Simulation summary

- single gas-phase pair of neutral Rh and Te atoms, lowest electronic state found, spin-unrestricted: scalar-relativistic MP2 (remark: unlike r2SCAN's) twice the total spin projection (2S_z) at 1.2 Å 3
- gaseous Ta(vinyl)Cl4, name: tetrachloro(vinyl)tantalum: ωB97M-V//ωB97X-D3(BJ) (remark: not checked against measurements) vertical IP 10.37 eV, first adiabatic ionization energy (cation relaxes to a rearranged structure) 8.83 eV, E(neutral) − E(anion) with both at the neutral equilibrium geometry 2.10 eV, EA_adiab 2.41 eV, VDE of the anion 2.65 eV
- substrate-free HfO2 film 5 cation layers thick, cut parallel to the (101) plane of the tetragonal P42/nmc crystal, indexed on a 3.6 × 3.6 × 5.2 Å cell, with 1 × (O replaced by 2 F) on each face per 45 Å² cell: one-shot HSE06 on r²SCAN+rVV10 orbitals and geometries (remark: this method missed its lab check; it may have no barrier to the lower form; only metastable; the k-mesh can miss a band edge) ionization energy (IE) from the bulk VBM to the mean vacuum level of the two faces 9.15 eV
- CuAu-ordered GaAlAs2 (P-4m2), P on Al's site, an ordered alloy: DFT (r2SCAN) Bader charge on P for defect charge state q = +2 -0.11 e, Bader charge on P for defect charge state q = +1 -0.01 e, Bader charge on P for defect charge state q = 0 -0.17 e, Bader charge on P for defect charge state q = -1 -0.28 e
- HBr/In2O3(111) (bixbyite phase, coverage 6.8 nm⁻², clean starting surface), removal of one surface atom as H2O(g), 1.78 nm² cell: r²SCAN+rVV10 (remark: not checked against measurements; a rebuilt layer, which a real surface needn't reach; an upper bound) E_removal (easiest site found, any ligands from the surface) 0.56 eV
- gas-phase reaction Ta(NtBu)(NH2)3 → Ta(NtBu)(NH2)2 + NH2: ωB97M(2)//PBE0-D3(BJ) (remark: not checked against measurements) bond dissociation energy at 298 K (as an enthalpy) 430.9 kJ mol⁻¹
- LiRh2Ge (Fm-3m): r²SCAN + Boltzmann transport with electron-phonon scattering (remark: this method missed its lab check on Hall coefficients for a constant mean free path) ordinary RH (295 K, B → 0) 2.90 ×10⁻¹⁰ m³/C, μ_Hall (T = 295 K, e-ph scattering only) 84 cm² V⁻¹ s⁻¹
- amorphous Ta2O5 surface bearing 4.7 OH groups per nm², reaction O-[C4H12NSi]* + Ru(EtCp)2 → O-Ru(EtCp)* + [C4H12NSi]EtCp (Ru(EtCp)2 = bis(ethylcyclopentadienyl)ruthenium) at a full inhibitor layer of bis(dimethylamino)dimethylsilane (bound by SiMe2(NMe2)2 + H* → SiC4H12N* + C2H7N; 3.1 per nm²), less one molecule per cell,, 1.27 nm² cell, gas at 10 Pa: transition-state theory on rev-vdW-DF2//r²SCAN+rVV10 (remark: not checked against measurements; from a constrained structure, not a true saddle; one patch of a glass that a learned potential made; the slab has a lower form; with estimated vibrations) log10[k(250 °C)/s⁻¹] for the adsorbed precursor state reacting -35.0
- YMgCu4 (F-43m, #216): r²SCAN + spin-orbit coupling (remark: not checked against measurements) square of the Drude plasma energy, (ħω_p)² 21.9 eV²
- 4H-SiC (P63mc), Ga on Si's site, 4H polytype, charge 0, spin 1/2, on the hexagonal site of Si, about C1 symmetry, nucleus: Si with 4 C at 1.87 to 1.90 Å, 4.86 Å from the atom with the most spin: hybrid DFT (HSE06) (remark: rough, as it's sensitive to the k-mesh; the isotropic part lacks core polarization) ²⁹Si isotropic hyperfine coupling constant 16.5 MHz, axial component b of the ²⁹Si hyperfine tensor (A∥ = a + 2b) -2.96 MHz
- aqueous conversion of [VF(H2O)5]²⁺ (octahedral, triplet) to [VF(H2O)6]²⁺ (capped trigonal prismatic, triplet), balanced by liquid water: r²SCAN-D4/SMD//B3LYP-D4 with no outer waters (remark: not checked against measurements) standard ΔG at 25 °C 29.4 kJ mol⁻¹
- Cu (Fm-3m, #225), rhenium on the copper sublattice at the γus configuration for (111) slip by 1/6[11-2]: DFT (r2SCAN) Q_Bader(Re), site nearest the fault plane 0.02 e, nearest-neighbour distance of Re at the site closest to the fault plane 2.508 Å, Bader charge on Re in the bulk-like region far from the fault 0.01 e, Re nearest-neighbour distance far from the fault plane 2.558 Å, relaxation volume far from the fault 4.3 Å³